DFT results

A neutral Naᵢ center in NaCuClI (space group P3m1) (supercell of 36 atoms) was studied in PBEsol, where its max. displacement of host atoms equals 2.350 Å.
Ca₃Zn₄ (space group Immm) was studied in r2SCAN, where its E_form equals -0.26 eV/atom.
A Bi_Se center (next to 2 Mo and 1 Zr) in a sheet of ZrMoSe₄ (1-in-24 replacement) was studied in PBEsol (remark: doubtful: a missing or small moment may come from starting with too little spin, or none), where its work function φ equals 5.56 eV.
the (0 0 1) V₄AgS₈ surface (space group I4̄m2) (slab thickness = 4.8 Å) was studied in r2SCAN, where its nearest-neighbor distance averaged over all atoms equals 2.280 Å, its distance between the top and bottom atomic planes of the slab equals 3.073 Å and its closest atom–atom distance equals 2.246 Å.
Within vdW-DF2, AuSb₄Te₇ (space group P3̄m1) (remark: doubtful: the cell's symmetry or starting geometry may have kept it from a lower structure) is found to have an electronic density of states near the Fermi level (within about 0.4 eV) of 0.478 states/eV per atom.
Zr6Ru2PtSi6 (space group Immm) was studied in r2SCAN, where its calculated density equals 7.337 g/cc, its nearest-neighbor distance averaged over all atoms equals 2.558 Å, its lattice parameter a equals 5.315 Å, its lattice parameter b equals 8.273 Å, its c-axis lattice parameter equals 11.46 Å and its average distance from Ru to its 4 nearest neighbors equals 2.394 Å.
Within LDA, Ba₅Se₂S₂Te (space group Immm) (remark: doubtful: it includes the strain energy of another functional's geometry) is found to have a ΔE_mix vs. Immm Ba₅Se₄Te and Immm Ba₅S₄Te of 8.998 meV/atom.
Within rSCAN, the (0 0 1) AlP surface (space group P4₂/mnm) (slab thickness = 3.9 Å) (remark: doubtful: it includes the strain energy of another functional's geometry) is found to have a γ_surf of 0.83 J/m^2.
Within TPSS, a neutral V_F center in SrSnF₆ (space group P312) (supercell of 24 atoms) is found to have a calculated largest spacing between adjacent energy levels near the Fermi level of 3.166 eV and a calculated ε(lowest unoccupied) − ε(highest occupied) of 0.973 eV.
Within r²SCAN+rVV10, an isolated sheet of NiO₂ (space group P6₃mc) (number of layers: 4) is found to have a me* of 0.80 m_e.
The (001) surface of LaRh4Sn6 (space group I-42m) (4.8 Å film) was studied in PBEsol, where its γ_surf equals 1.16 J/m^2.
Within PBEsol, a neutral V_Al center (site 2 of 2) in GaAl₂As₃ (space group P3m1) (supercell of 24 atoms) is found to have an average nearest-neighbor outward relaxation at the defect site of -0.223 Å and a max. displacement of host atoms of 0.315 Å.
Within LDA, a Na_Bi center (site 2 of 2) in SrBi₂O₄ (space group C2/m) (1-in-8 replacement) (remark: doubtful: it includes the strain energy of another functional's geometry) is found to have an energy of substitution of 2.47 eV.
BaScV₂O₈ (space group P3̄m1) was studied in BLYP, where its electronic density of states near the Fermi level (within about 0.4 eV) equals 0.616 states/eV per atom, its degree of spin polarisation around EF equals -33.73 % and its largest single-site spin moment (m_max) equals 0.149 μ_B.
A (10-10) film of Hf3RhCo2Al3 (about 12 Å thick (on the ordered crystal's own axes), with Nb for the outermost Hf) was studied in HISS, where its work function φ equals 4.25 eV.
Within HISS, the (1 1 0) HfAlC₂ surface (space group P4/mmm) (slab thickness = 13.5 Å) (remark: doubtful: it includes the strain energy of another functional's geometry) is found to have a γ_surf of 1.37 J/m^2.
Within r2SCAN, a Re_Mn center in MnAgIn₂Te₄ (space group I4̄2m) (1-in-4 replacement) is found to have a lattice parameter a of 6.569 Å, a c-axis lattice parameter of 12.84 Å, a mean distance between the dopant and its 4 nearest neighbours of 2.540 Å and a relative change in volume per atom of -0.198 %.
Cu substituting for Au in ZrPd9Au2 (space group P4/mmm) (1 in 4) was studied in LDA, where its electronic density of states near the Fermi level (within about 0.4 eV) equals 0.866 states/eV per atom.
In substituting for Ti in CaTiF6 (space group R-3) (1 in 4) was studied in PBEsol+U (remark: doubtful), where its M_tot per cell equals 0.996 μ_B.
the (0 1 0) Sr₃Cd₂P₄ surface (space group C2/m) (slab thickness = 8.6 Å) was studied in r2SCAN, where its γ_surf equals 0.86 J/m^2.
Within AM05, a Sn_Bi center in AgBiF₄ (space group I4₁md) (1-in-4 replacement) (remark: doubtful) is found to have a M_tot per cell of 0.327 μ_B and a largest single-site spin moment (m_max) of 0.125 μ_B.
An isolated sheet of PtTe₂ (space group P6₃mc) (number of layers: 3) was studied in r²SCAN+rVV10, where its electronic density of states near the Fermi level (within about 0.2 eV) equals 0.240 states/eV per atom.
Within r²SCAN+rVV10, a Fe_Al center in Nb₄AlC₃ (space group P6₃/mmc) (25% Fe-doped) is found to have an electronic density of states near the Fermi level (within about 0.4 eV) of 0.359 states/eV per atom, a degree of spin polarisation around EF of -3.93 %, a M_tot per cell of 2.673 μ_B and a largest single-site spin moment (m_max) of 2.958 μ_B.
An isolated sheet of CoCrS₂Br₂ (space group P2₁/m) (1-layer slab) was studied in rev-vdW-DF2, where its magnetic moment equals 0.50 μ_B/atom.